First-principles data

| Compound | Symmetry | System | Theory | Calculated energy gap [eV] |
|---|---|---|---|---|
| PbSn3Te4 | #221 | - | B3PW91 | 0.0 |
| B2SiTi5 | #140 | lattice fixed to that of V5B2Si | PBEsol | 0.0 |